Q: What does r²SCAN ΔSCF give for an added Al atom (bonded to 5 O at 1.84 to 1.92 Å; 2.6 Å into the amorphous HfO2 from the electrode's outer plane) at Al on N's site (2.6 Å into the amorphous HfO2 from the electrode's outer plane) in a stack of HfO₂ (amorphous) contacted on both sides by TiN(001) (remark: atoms' shifts narrowly missed their lab check; one small model of the interface; the stack has a lower, rebuilt form; includes a wider rearrangement of the stack; atoms move off their sites; the oxide's binding energies are probably too high)?
A: The core-level Al 2p binding energy (from the Fermi level, calibrated to one measured line) is 75.48 eV.

Task: estimate the HSE06 ΔSCF result for the mean line of the regular Al atoms inside the amorphous Al2O3 in a stack of In-terminated InAs(001)/Al₂O₃ heterostructure (remark: one small model of the interface).
Answer: core-level Al 2p binding energy (from the valence band maximum of InAs, calibrated to one measured line) 74.01 eV

Q: What does r²SCAN ΔSCF give for an Al atom (bonded to 8 Ti at 2.79 to 3.01 Å and 1 Hf at 3.12 Å; in the electrode's outer plane) in a stack of m-HfO₂(001) between two Ti₃AlC(001) contacts (remark: atoms' shifts narrowly missed their lab check; one small model of the interface; the stack's own moments are left out)?
A: The core-level Al 2p binding energy (from the Fermi level, calibrated to one measured line) is 72.04 eV.

Task: estimate the PBEsol ΔSCF on r²SCAN geometries result for an Al atom (bonded to 5 O at 1.79 to 2.05 Å; 5.5 Å into the amorphous Al2O3 from the electrode's outer plane) in a stack of a-Al₂O₃ between tungsten (110) contacts (remark: atoms' shifts narrowly missed their lab check; one small model of the interface; the stack has a lower, rebuilt form; the oxide's binding energies are probably too high).
Answer: core-level Al 2p binding energy (from the Fermi level, calibrated to one measured line) 75.84 eV

Q: What does PBEsol ΔSCF on HSE06 geometries give for the mean line of the regular Al atoms inside the amorphous Al2O3 in a stack of amorphous Al₂O₃ layer on the ZnO(112̄0) substrate (remark: one small model of the interface)?
A: The core-level Al 2p binding energy (from the valence band maximum of ZnO, calibrated to one measured line) is 73.34 eV.

Task: estimate the LAK ΔSCF on r²SCAN geometries result for an Al atom (bonded to 4 O at 1.75 to 1.92 Å; 2.8 Å from the defect's centre; 3.3 Å into the amorphous Al2O3 from the electrode's outer plane) at an O vacancy (1.9 Å into the amorphous Al2O3 from the electrode's outer plane) in a stack of TiN(001)/a-Al₂O₃/TiN(001) stack with 5.2 extra O atoms per nm² (remark: atoms' shifts narrowly missed their lab check; one small model of the interface; the stack has a lower, rebuilt form; the oxide's binding energies are probably too high).
Answer: core-level Al 2p binding energy (from the Fermi level, calibrated to one measured line) 74.92 eV

Task: estimate the r²SCAN ΔSCF result for an Al atom (bonded to 4 O at 1.74 to 1.79 Å; 3.6 Å into the amorphous Al2O3 from the electrode's outer plane) in a stack of TaN(001)/a-Al₂O₃/TaN(001) stack with 4.8 extra O atoms per nm² (remark: atoms' shifts narrowly missed their lab check; one small model of the interface; the stack has a lower, rebuilt form; the oxide's binding energies are probably too high).
Answer: core-level Al 2p binding energy (from the Fermi level, calibrated to one measured line) 74.87 eV

Q: What does HSE06 ΔSCF give for the mean line of the regular Al atoms inside the Al0.5Ga0.5N in a stack of pseudomorphic Al0.5Ga0.5N on GaN(0001) (remark: one small model of the interface; the alloy is an ordered stand-in)?
A: The core-level Al 2p binding energy (from the valence band maximum of GaN, calibrated to one measured line) is 71.69 eV.